Simulation summary

Formula	Symmetry	System	Functional	Remark	Result
NiTiSi3	Cmmm	-	PET-OMat-S (machine-learned potential)	-	energy of formation -0.42 eV/atom
WNb3Hf2N6	Amm2	-	r2SCAN meta-GGA	-	density 11.52 g/cm³; mean distance to the nearest neighbour 2.188 Å; lattice constant a 5.600 Å; lattice constant b 2.994 Å; lattice constant c 15.53 Å; mean distance from the W site to its 6 nearest neighbours 2.160 Å
WNi	Pm-3m	-	r2SCAN meta-GGA	-	energy of formation 0.40 eV/atom
MnMgF6	Fm-3m	parallel spin alignment	DFT (PBEsol)	-	net moment 0.38 μB/atom
PtNiNb2	P2/m	+1.5% biaxial strain parallel to (001)	r2SCAN meta-GGA	-	lattice constant a 5.000 Å; lattice constant b 2.801 Å; lattice constant c 8.845 Å; density 11.79 g/cm³; mean distance to the nearest neighbour 2.656 Å; shortest distance from Nb to its first shell of neighbours 2.607 Å
Nb5MoCo4	P4/mmm	-	MACE-MPA-0 (machine-learned potential)	-	energy of formation -0.03 eV/atom
Ag6CaGe2	P4/mmm	-	SOGGA	-	volume 18.2 Å³/atom
C2H5N11O2	P-1	pressurized to 1.5 GPa	r2SCAN+D3(BJ)	-	calculated smallest direct gap 2.078 eV
Re2Ba6N6O	R-3	-1.6% biaxial strain parallel to (0001)	DFT (PBEsol)	-	strain normal to the (0001) plane 1.319 %
Au2Pt3Ti	Cmmm	-	DFT-LDA	doubtful: it includes the strain energy of another functional's geometry	energy of formation -0.47 eV/atom
HgK2Rb2P2	R-3m	-	PET-OMat-S (machine-learned potential)	-	elastic constant C44 5.23 GPa; Poisson's ratio (Hill average) 0.289; longitudinal speed of sound in a polycrystal 2.795 km/s; transverse speed of sound in a polycrystal 1.522 km/s; elastic Debye temperature 149.1 K
hafnium(IV) chloride	P2/c	+1% biaxial strain parallel to (001)	DFT-LDA	-	mean electron mass 2.52 m_e